Simulation summary

## AlCTa<sub>2</sub> (P6<sub>3</sub>/mmc, hexagonal), substitutional platinum on the carbon site
r2SCAN results
magnetic moment on the Pt atom: 0 μ_B
trace of the relaxation volume tensor: 24.8 Å³
closest Pt-Ta contact: 2.34 angstrom
closest Pt-Al contact: 3.04 angstrom